{"formula": "Ba4SrAg5", "sg": "P4/mmm", "xc": "r2SCAN meta-GGA", "imaginary part of the interband dielectric function at 0.5 eV": 15, "imaginary part of the interband dielectric function at 0.75 eV": 4.9, "imaginary part of the interband dielectric function at 1 eV": 3.0, "imaginary part of the interband dielectric function at 1.25 eV": 3.9, "imaginary part of the interband dielectric function at 1.5 eV": 5.6, "imaginary part of the interband dielectric function at 2 eV": 6.0}
{"formula": "intermetallic BaAgAu", "sg": "P-6m2, No. 187", "xc": "r2SCAN meta-GGA", "imaginary part of the interband dielectric function at 0.5 eV": 28, "imaginary part of the interband dielectric function at 0.75 eV": 27, "imaginary part of the interband dielectric function at 1 eV": 13, "imaginary part of the interband dielectric function at 1.25 eV": 13, "imaginary part of the interband dielectric function at 1.5 eV": 16, "imaginary part of the interband dielectric function at 2 eV": 14}
{"formula": "Ba2NiAs3", "sg": "Fmmm", "xc": "r2SCAN+rVV10", "imaginary part of the interband dielectric function at 3 eV": 8.2, "imaginary part of the interband dielectric function at 5 eV": 5.9}
{"formula": "ScAu2Sn", "sg": "Cmcm", "xc": "r2SCAN meta-GGA", "imaginary part of the interband dielectric function at 3 eV": 15, "imaginary part of the interband dielectric function at 5 eV": 6.0}
{"formula": "Sr4Ru3O10 (strontium ruthenium oxide)", "sg": "Cmce, No. 64", "xc": "r2SCAN meta-GGA", "imaginary part of the interband dielectric function at 0.5 eV": 13, "imaginary part of the interband dielectric function at 0.75 eV": 15, "imaginary part of the interband dielectric function at 1 eV": 1.9, "imaginary part of the interband dielectric function at 1.25 eV": 0.67, "imaginary part of the interband dielectric function at 1.5 eV": 0.85, "imaginary part of the interband dielectric function at 2 eV": 2.5}
{"formula": "intermetallic LaAg4Zn", "sg": "F-43m, No. 216", "xc": "r2SCAN meta-GGA", "imaginary part of the interband dielectric function at 3 eV": 9.1, "imaginary part of the interband dielectric function at 5 eV": 4.0}
{"formula": "BaMn3Ge2 (barium manganese germanide)", "sg": "P6_3/mmc, No. 194", "xc": "r2SCAN meta-GGA", "imaginary part of the interband dielectric function at 0.5 eV": 24, "imaginary part of the interband dielectric function at 0.75 eV": 17, "imaginary part of the interband dielectric function at 1 eV": 14, "imaginary part of the interband dielectric function at 1.25 eV": 18, "imaginary part of the interband dielectric function at 1.5 eV": 16, "imaginary part of the interband dielectric function at 2 eV": 10}
{"formula": "intermetallic TaV2Al", "sg": "P4/mmm, No. 123", "xc": "r2SCAN meta-GGA", "imaginary part of the interband dielectric function at 3 eV": 20, "imaginary part of the interband dielectric function at 5 eV": 9.8}
{"formula": "intermetallic ScRu2Ga", "sg": "P4/mmm, No. 123", "xc": "r2SCAN meta-GGA", "imaginary part of the interband dielectric function at 0.5 eV": 60, "imaginary part of the interband dielectric function at 0.75 eV": 27, "imaginary part of the interband dielectric function at 1 eV": 20, "imaginary part of the interband dielectric function at 1.25 eV": 19, "imaginary part of the interband dielectric function at 1.5 eV": 15, "imaginary part of the interband dielectric function at 2 eV": 7.8}
{"formula": "intermetallic Mg2Pd3", "sg": "P4/mmm, No. 123", "xc": "r2SCAN meta-GGA", "imaginary part of the interband dielectric function at 0.5 eV": 45, "imaginary part of the interband dielectric function at 0.75 eV": 36, "imaginary part of the interband dielectric function at 1 eV": 30, "imaginary part of the interband dielectric function at 1.25 eV": 20, "imaginary part of the interband dielectric function at 1.5 eV": 16, "imaginary part of the interband dielectric function at 2 eV": 12}
{"formula": "intermetallic Au7Al3", "sg": "P6_3mc, No. 186", "xc": "r2SCAN meta-GGA", "imaginary part of the interband dielectric function at 3 eV": 11, "imaginary part of the interband dielectric function at 5 eV": 4.6}
{"formula": "intermetallic Y2Ga5", "sg": "C2/m, No. 12", "xc": "r2SCAN meta-GGA", "imaginary part of the interband dielectric function at 3 eV": 21, "imaginary part of the interband dielectric function at 5 eV": 9.0}
{"formula": "YAmN2 (yttrium americium nitride)", "sg": "R-3m, No. 166", "xc": "r2SCAN meta-GGA", "imaginary part of the interband dielectric function at 0.5 eV": 18, "imaginary part of the interband dielectric function at 0.75 eV": 14, "imaginary part of the interband dielectric function at 1 eV": 9.9, "imaginary part of the interband dielectric function at 1.25 eV": 7.9, "imaginary part of the interband dielectric function at 1.5 eV": 6.2, "imaginary part of the interband dielectric function at 2 eV": 5.1}
{"formula": "intermetallic Zr3NiBi", "sg": "P2_1/m, No. 11", "xc": "r2SCAN meta-GGA", "imaginary part of the interband dielectric function at 3 eV": 15, "imaginary part of the interband dielectric function at 5 eV": 9.5}
{"formula": "intermetallic Ti4CoNi", "sg": "P4/mmm, No. 123", "xc": "r2SCAN meta-GGA", "imaginary part of the interband dielectric function at 0.5 eV": 58, "imaginary part of the interband dielectric function at 0.75 eV": 45, "imaginary part of the interband dielectric function at 1 eV": 35, "imaginary part of the interband dielectric function at 1.25 eV": 36, "imaginary part of the interband dielectric function at 1.5 eV": 33, "imaginary part of the interband dielectric function at 2 eV": 26}
{"formula": "intermetallic SrRhCu2", "sg": "R3m, No. 160", "xc": "r2SCAN meta-GGA", "imaginary part of the interband dielectric function at 3 eV": 8.3, "imaginary part of the interband dielectric function at 5 eV": 4.1}
{"formula": "intermetallic Zn6Ga12Sn", "sg": "R-3m, No. 166", "xc": "r2SCAN meta-GGA", "imaginary part of the interband dielectric function at 0.5 eV": 298, "imaginary part of the interband dielectric function at 0.75 eV": 147, "imaginary part of the interband dielectric function at 1 eV": 86, "imaginary part of the interband dielectric function at 1.25 eV": 55, "imaginary part of the interband dielectric function at 1.5 eV": 39, "imaginary part of the interband dielectric function at 2 eV": 24}
{"formula": "Pu2Br4F", "sg": "R-3m, No. 166", "xc": "r2SCAN+U", "imaginary part of the interband dielectric function at 0.5 eV": 0.00, "imaginary part of the interband dielectric function at 0.75 eV": 0.01, "imaginary part of the interband dielectric function at 1 eV": 0.28, "imaginary part of the interband dielectric function at 1.25 eV": 0.17, "imaginary part of the interband dielectric function at 1.5 eV": 0.16, "imaginary part of the interband dielectric function at 2 eV": 0.27}
{"formula": "YIrGe", "sg": "P-62m", "xc": "r2SCAN meta-GGA", "imaginary part of the interband dielectric function at 3 eV": 13, "imaginary part of the interband dielectric function at 5 eV": 11}
{"formula": "Sc4Sb2PSe", "sg": "P2/m, No. 10", "xc": "r2SCAN meta-GGA", "imaginary part of the interband dielectric function at 3 eV": 12, "imaginary part of the interband dielectric function at 5 eV": 8.0}
{"formula": "WNi2Si3 (tungsten nickel silicide)", "sg": "Pmc2_1, No. 26", "xc": "r2SCAN meta-GGA", "imaginary part of the interband dielectric function at 3 eV": 15, "imaginary part of the interband dielectric function at 5 eV": 14}
{"formula": "perovskite-type Rh3LaB", "xc": "r2SCAN meta-GGA", "imaginary part of the interband dielectric function at 0.5 eV": 16, "imaginary part of the interband dielectric function at 0.75 eV": 14, "imaginary part of the interband dielectric function at 1 eV": 9.9, "imaginary part of the interband dielectric function at 1.25 eV": 13, "imaginary part of the interband dielectric function at 1.5 eV": 16, "imaginary part of the interband dielectric function at 2 eV": 28}
{"formula": "NiInGe (nickel indium germanide)", "sg": "F-43m, No. 216", "xc": "r2SCAN meta-GGA", "imaginary part of the interband dielectric function at 3 eV": 9.9, "imaginary part of the interband dielectric function at 5 eV": 11}
{"formula": "intermetallic Ta3Cu", "sg": "Cmmm, No. 65", "xc": "r2SCAN meta-GGA", "imaginary part of the interband dielectric function at 0.5 eV": 77, "imaginary part of the interband dielectric function at 0.75 eV": 67, "imaginary part of the interband dielectric function at 1 eV": 59, "imaginary part of the interband dielectric function at 1.25 eV": 48, "imaginary part of the interband dielectric function at 1.5 eV": 29, "imaginary part of the interband dielectric function at 2 eV": 14}
{"formula": "LaZrCo", "sg": "P4/nmm", "xc": "r2SCAN meta-GGA", "imaginary part of the interband dielectric function at 0.5 eV": 41, "imaginary part of the interband dielectric function at 0.75 eV": 24, "imaginary part of the interband dielectric function at 1 eV": 20, "imaginary part of the interband dielectric function at 1.25 eV": 21, "imaginary part of the interband dielectric function at 1.5 eV": 27, "imaginary part of the interband dielectric function at 2 eV": 24}
{"formula": "intermetallic Ni4PtZn5", "sg": "P4/mmm, No. 123", "xc": "r2SCAN meta-GGA", "imaginary part of the interband dielectric function at 0.5 eV": 38, "imaginary part of the interband dielectric function at 0.75 eV": 23, "imaginary part of the interband dielectric function at 1 eV": 22, "imaginary part of the interband dielectric function at 1.25 eV": 22, "imaginary part of the interband dielectric function at 1.5 eV": 20, "imaginary part of the interband dielectric function at 2 eV": 13}
{"formula": "intermetallic SrCa3Au", "sg": "Pm-3m, No. 221", "xc": "r2SCAN meta-GGA", "imaginary part of the interband dielectric function at 0.5 eV": 33, "imaginary part of the interband dielectric function at 0.75 eV": 30, "imaginary part of the interband dielectric function at 1 eV": 22, "imaginary part of the interband dielectric function at 1.25 eV": 26, "imaginary part of the interband dielectric function at 1.5 eV": 17, "imaginary part of the interband dielectric function at 2 eV": 7.2}
{"formula": "Y4GeAs2S", "sg": "P2/m", "xc": "r2SCAN meta-GGA", "imaginary part of the interband dielectric function at 3 eV": 8.7, "imaginary part of the interband dielectric function at 5 eV": 8.5}
{"formula": "intermetallic HoNiAl2", "sg": "Cmcm, No. 63", "xc": "r2SCAN meta-GGA", "imaginary part of the interband dielectric function at 3 eV": 11, "imaginary part of the interband dielectric function at 5 eV": 9.3}
{"formula": "La3Ni2Rh2Ge4 (lanthanum nickel rhodium germanide)", "sg": "Immm, No. 71", "xc": "r2SCAN meta-GGA", "imaginary part of the interband dielectric function at 3 eV": 11, "imaginary part of the interband dielectric function at 5 eV": 8.9}
{"formula": "AlHf3N2", "sg": "P63/mmc", "xc": "r2SCAN meta-GGA", "imaginary part of the interband dielectric function at 0.5 eV": 39, "imaginary part of the interband dielectric function at 0.75 eV": 40, "imaginary part of the interband dielectric function at 1 eV": 23, "imaginary part of the interband dielectric function at 1.25 eV": 22, "imaginary part of the interband dielectric function at 1.5 eV": 31, "imaginary part of the interband dielectric function at 2 eV": 35}
{"formula": "AgSr2GeSi2", "sg": "Fmmm, No. 69", "xc": "r2SCAN meta-GGA", "imaginary part of the interband dielectric function at 0.5 eV": 7.1, "imaginary part of the interband dielectric function at 0.75 eV": 11, "imaginary part of the interband dielectric function at 1 eV": 19, "imaginary part of the interband dielectric function at 1.25 eV": 11, "imaginary part of the interband dielectric function at 1.5 eV": 8.9, "imaginary part of the interband dielectric function at 2 eV": 14}